Calculated properties

rutile SnO2 (P4_2/mnm), V(Sn)-H(i) associate, charge -2, spin 1/2, about C1 symmetry, nucleus: Sn with 6 O at 2.06 to 2.08 Å, 3.58 Å from the atom with the most spin by DFT-HSE06 (remark: the isotropic part lacks core polarization) => A(¹¹⁹Sn) principal value (smallest in magnitude) 19.1 MHz, principal ¹¹⁹Sn hyperfine coupling constant of intermediate magnitude 21.0 MHz, largest-magnitude principal value of the ¹¹⁹Sn hyperfine tensor 22.1 MHz